Calculations on InCl₃ adsorbed on a clean amorphous InGaZnO₄ surface (coverage 0.86 per nm², intact) with r2SCAN+rVV10 (remark: one small patch, and a learned potential made the glass) yield a surface preparation energy (distortion to the adsorption geometry) of 0.83 eV, an adsorbate deformation energy of 1.51 eV, an interaction energy of the strained adsorbate and surface in the distortion/interaction analysis of -5.89 eV, a dispersion component of the adsorption energy from the nonlocal correlation functional of -0.48 eV, an adsorption-induced change in zero-point energy of 0.03 eV and a largest harmonic wavenumber of the adsorbed species of 357 1/cm. Calculations on NH2 adsorbed on Ge(100)-(2×1), with one OH and one H on each dimer, and every OH on the same side of the row (coverage 0.78 per nm², intact) with r2SCAN+rVV10 (remark: at best metastable, as a reacted form is lower in r2SCAN+rVV10; a bond of the surface opens) yield a surface preparation energy (distortion to the adsorption geometry) of 1.93 eV, an adsorbate deformation energy of 0.01 eV, an interaction energy of the strained adsorbate and surface in the distortion/interaction analysis of -3.54 eV, a dispersion component of the adsorption energy from the nonlocal correlation functional of -0.13 eV, an adsorption-induced change in zero-point energy of 0.19 eV and a largest harmonic wavenumber of the adsorbed species of 3527 1/cm.